Task: estimate the r²SCAN on HSE06 geometries result for the complex formed by a substitutional Ca impurity at the Zr site and a vacant O site in monoclinic zirconia (charge -1, spin 1/2, on the O site with 3 Zr at a mean 2.09 Å, about C1 symmetry, nucleus: Zr with 7 O at 2.06 to 2.27 Å, 3.4 Å from the atom with the most spin) (remark: hardly checked against measurements for such a metal; much of the isotropic part may be the PAW potential's error; the isotropic part is numerically unsure by about 3 MHz; the orbital term is left out, and may be large; the isotropic part lacks core polarization; in a test radical the isotropic part was over 25% off the all-electron value).
Answer: ⁹¹Zr Fermi contact term A_iso -8.31 MHz